Computed values

rhombohedral intermetallic Zr4V2W3Re3 (R-3m, No. 166), (0001) surface / r2SCAN meta-GGA / surface energy 3.04 J/m^2
YZrNi2 (Amm2), (111) surface, no spin / r2SCAN meta-GGA / surface energy 1.37 J/m^2
chalcopyrite BeGeN2, (110) surface / r2SCAN meta-GGA / surface energy 2.32 J/m^2
rhombohedral Cu3MoAsSe3 (R3m, No. 160), (11-20) surface / r2SCAN meta-GGA / surface energy 0.65 J/m^2
MnCu3 (Pm-3m), (211) surface / r2SCAN meta-GGA / surface energy 1.65 J/m^2
tetragonal AgCu2VTe4 (silver copper vanadium telluride) (P-42m, No. 111), (111) surface / r²SCAN+rVV10 (remark: may be polar) / surface energy 0.62 J/m^2
Zn4V2O9 (P21), (11-2) surface / r2SCAN meta-GGA / surface energy 0.81 J/m^2
Lu6Sc5SiO17N (Cm), (010) surface / r2SCAN meta-GGA / surface energy 1.32 J/m^2
tetragonal V3WRe4OsAl (I4/mmm, No. 139), (001) surface / r2SCAN meta-GGA / surface energy 3.45 J/m^2
orthorhombic Ba2PtH4 (barium platinum hydride) (Pnma, No. 62), (210) surface / r²SCAN+rVV10 / surface energy 0.63 J/m^2
hexagonal intermetallic YRh5 (P6/mmm, No. 191), (11-21) surface / r2SCAN meta-GGA / surface energy 1.92 J/m^2
orthorhombic HfTi2N3 (hafnium titanium nitride) (Immm, No. 71), (150) surface / r2SCAN meta-GGA / surface energy 1.86 J/m^2